DFT results

With SevenNet-l3i5+D3(BJ) (machine-learned potential), we obtain for ordered In0.5Al0.5As0.25P0.25Sb0.5 (Pm) an alloy formation enthalpy from the R3m parent compounds InAlAsSb and InAlPSb of -4.673 meV per atom.